According to HSE06 with spin-orbit coupling, orthorhombic ordered In0.25Al0.75Sb (Pmn21) has a calculated E_g of 1.18 eV.

According to r2SCAN+rVV10, trigonal WAs2Te2 (P3m1) has an atomic volume of 25.9 Å3/atom.

According to r2SCAN+rVV10, orthorhombic Be3SiPS2Cl3 (I212121) has a modulus of rigidity (G) of 35 GPa and a modulus of elasticity of 84 GPa.

According to r2SCAN+rVV10, Cd3TeSe2 (P3m1) has an atomic volume of 30.4 Å3/atom.

According to r²SCAN, orthorhombic Pt6Cu5As (Immm) has an atomic volume of 13.8 Å3/atom.

At the r²SCAN level, orthorhombic BiV3O9 (C2221) shows an elongation of the Wulff shape of 1.82, a flatness of the equilibrium crystal shape of 1.25, a relative area of the most exposed facet family in the Wulff construction of 73 %, a Wulff-averaged surface energy of 0.22 J m⁻², an E_form (5 nm NP) of -2.234 eV per atom and a Wulff shape sphericity Ψ of 0.78.

According to r²SCAN, monoclinic Ru3Ir2ZnSi4 (C2/m) has a formation energy from the elements of -0.53 eV per atom.

At the r2SCAN with spin-orbit coupling level, monoclinic Bi2Sc2In2S9 (P21/m) shows a spin splitting at the top of the valence band with the r2SCAN meta-GGA of 0.000 meV, a r2SCAN k-linear spin-splitting coefficient at the VBM of 0.00 eV Å, a Rashba contribution to the spin texture at the valence band edge (r2SCAN) of 0.00 %, a CB-edge spin splitting Δ_c from r2SCAN of 0.000 meV and a coefficient of the k-linear term in the conduction-band-edge spin splitting calculated with r2SCAN of 0.00 eV Å.